1. ZrNiSi (space group Imm2, orthorhombic): PBEsol DOS near EF (about ±0.4 eV) 0.580 states/eV per atom
2. CaPtGe (space group P31m, trigonal), neutral platinum self-interstitial, periodic cell with 27 atoms: HSE06 DOS near EF (about ±0.4 eV) 0.264 states/eV per atom
3. BaInP (space group Pnma): r2SCAN DOS near EF (about ±0.4 eV) 0.170 states/eV per atom
4. ordered Ta0.2Nb0.8C (space group R-3m, rhombohedral), neutral carbon vacancy (site 1 of 3), periodic cell with 40 atoms: r2SCAN DOS near EF (about ±0.4 eV) 0.362 states/eV per atom
5. YPt6Ga (space group P4/mmm), Li substituting for Ga, 1 in 4: HSE06 DOS near EF (about ±0.4 eV) 0.538 states/eV per atom
6. CaPd3Au (space group Imma, orthorhombic): HISS DOS near EF (about ±0.4 eV) 0.296 states/eV per atom
7. MnFe4Pt4Ni (space group P4mm, tetragonal): r2SCAN (remark: not the ground state) DOS near EF (about ±0.4 eV) 0.609 states/eV per atom, spin polarisation near the Fermi level -52.48 %, max. atomic spin moment ms 3.886 μ_B
8. dimagnesium germanide (space group P4/nmm, tetragonal): HISS DOS near EF (about ±0.4 eV) 0.195 states/eV per atom
9. Ta6RhPt5 (space group Immm, orthorhombic), neutral tantalum vacancy (next to 7 Pt, 1 Rh and 4 Ta), periodic cell with 36 atoms: r2SCAN DOS near EF (about ±0.4 eV) 0.615 states/eV per atom
10. orthorhombic CaVO3: HSE06 DOS near EF (about ±0.4 eV) 0.301 states/eV per atom
11. Si2CSn (space group P2/m): LDA DOS near EF (about ±0.4 eV) 0.094 states/eV per atom
12. HfTi3Cr2Ir2 (space group I4mm): optPBE-vdW DOS near EF (about ±0.4 eV) 0.837 states/eV per atom, mixing enthalpy with respect to P4/mmm Hf2CrIr and P4/mmm Ti2CrIr 25.92 meV/atom
13. Zr6AlO (space group R-3, rhombohedral): LAK DOS near EF (about ±0.4 eV) 0.775 states/eV per atom
14. LaCoGeN (space group P4/nmm, tetragonal): r²SCAN+rVV10 DOS near EF (about ±0.4 eV) 0.435 states/eV per atom
15. 2Ha-tantalum(IV) selenide, magnesium-on-tantalum substitution, substituted fraction x = 1/8: HSE06+D3(BJ) (remark: doubtful: the cells may differ in a second way, such as a distortion that only some of them made, so their differences needn't come from the stated change) DOS near EF (about ±0.4 eV) 0.420 states/eV per atom
16. Pd6Ge2Sb (space group P31m), Ga substituting for Sb, 1 in 6: r2SCAN DOS near EF (about ±0.4 eV) 0.195 states/eV per atom